Crystal & Space group & System & Functional & Remark & Result \\
\hline
hexagonal Hf2TiW3 & P63/mmc & (10-10) surface & r2SCAN & - & surface energy 2.76 J/m2 \\
sodalite-type Na4Ga3Ge3O12(BH4) & - & - & HSE06 & - & calculated least direct gap 5.57 eV \\
NbMo2O3 & P4/mmm & - & PBEsol & - & net moment 0.00 μB/atom \\
Pd2RhTe3 & Pnma & - & r2SCAN & - & shear modulus 24 GPa; Young's modulus 68 GPa \\
ScTi2N3 & Immm & (010) surface & r2SCAN & - & surface energy 1.44 J/m2 \\
trigonal Rb2Mg3Mo6O16 & P-3m1 & - & r2SCAN & - & strongest infrared line 401 cm⁻¹; strength of the strongest infrared line 5271 km/mol per formula unit; strength per volume of all the infrared lines 50.96 km/mol per Å³; share of the strongest infrared line in the strength of all 29 %; highest vibration at Γ, without the longitudinal shift 822 cm⁻¹ \\
2H-SiC & - & interstitial H & the study of a defect in DD-RSH-CAM (with r2SCAN's lattice and size correction) & - & defect's donor level by DD-RSH-CAM, below the conduction-band bottom 1.56 eV; defect's acceptor level by DD-RSH-CAM, above the valence-band top 1.88 eV; defect's deepest level by DD-RSH-CAM, from the nearer band edge 1.56 eV; formation energy of interstitial H⁺ at the valence-band top, from H2 gas, by DD-RSH-CAM 1.31 eV \\
cubic Na3NiHfV3O12 & Ia-3 & - & r2SCAN & the magnetic order is undecided & largest atomic moment 1.64 μB; magnetisation 0.10 T; lead of parallel spins over the best other order 0.0 meV per magnetic atom \\